Computed values

| Crystal | Space group | Case | Method | Result | observed |
|---|---|---|---|---|---|
| Li₂CdO₂ | P3̄m1, no. 164 | - | r2SCAN+rVV10 | formation energy -1.73 eV/atom | - |
| Fe₂GaB₂ | Cmmm, no. 65 | - | DFT (r2SCAN) | density 7.38 g/cm³; energy above competing phases 73 meV/atom; cohesive energy 5.05 eV/atom; states at Fermi level 0.16 per eV per atom | - |
| VMo₂N₃ | P6₃/mmc, no. 194 | - | DFT (r2SCAN) | density 8.14 g/cm³; cohesive energy 5.79 eV/atom; states at Fermi level 0.40 per eV per atom | - |
| LiIn5S4 | F-43m | - | DFT (PBE) | magnetic moment 0.00 μB/atom | - |
| Ca3Ga2Ge2 | Immm | - | DFT (r2SCAN) | density 4.01 g/cm³; energy above competing phases -16 meV/atom; cohesive energy 3.52 eV/atom; states at Fermi level 0.24 per eV per atom | - |
| Cu₇O₈ | Immm, no. 71 | - | DFT (r2SCAN) | magnetic moment 0.20 μB/atom | - |
| KHgAs | P4/nmm, no. 129 | - | DFT (r2SCAN) | density 6.20 g/cm³; energy above competing phases 121 meV/atom; cohesive energy 1.73 eV/atom; states at Fermi level 0.171 per eV per atom | - |
| manganese silicon nitride (MnSiN₂) | Pna2₁, no. 33 | - | DFT (r2SCAN) | density 4.31 g/cm³; cohesive energy 5.41 eV/atom | density = 4.22 g/cm³ (β-NaFeO2 type, directly measured, not X-ray) |
| Na₃AlH₄I₂ | Cmcm, no. 63 | - | DFT (PBE) | formation energy -0.55 eV/atom | - |
| CoFe₂O₂F₄ | P2₁/c, no. 14 | - | r2SCAN+U | density 4.57 g/cm³; energy above competing phases 31 meV/atom | - |
| RbZnP | P63/mmc | gap: HSE06, wavelength: 589, thickness: 500 | r2SCAN with independent particles and HSE06's gap, at long wavelengths | long-wave refractive index by independent particles 2.62; long-wave birefringence by independent particles 0.672 | - |
| CdI2-type vanadium diiodide | - | - | DFT (r2SCAN) | largest atomic moment 2.65 μB; magnetisation 0.00 T; lead of parallel spins over the best other order -2 meV per magnetic atom | - |